corundum-type rhodium(III) oxide, temperature: 300, grain: 20
functional: r2SCAN meta-GGA
lattice thermal conductivity in its best direction at 300 K by the Boltzmann equation in r2SCAN: 67.10 W/(m K)
mean lattice thermal conductivity with one isotope of each element at 300 K by the Boltzmann equation in r2SCAN: 66.16 W/(m K)
share of the heat-carrying phonons' scattering that is by four-phonon collisions at 300 K by the Boltzmann equation in r2SCAN: 2.0 %
free path beyond which half of the heat is carried at 300 K by the Boltzmann equation in r2SCAN: 167.9 nm
lattice thermal conductivity along a at 300 K by the Boltzmann equation in r2SCAN: 65.62 W/(m K)
lattice thermal conductivity along b at 300 K by the Boltzmann equation in r2SCAN: 65.62 W/(m K)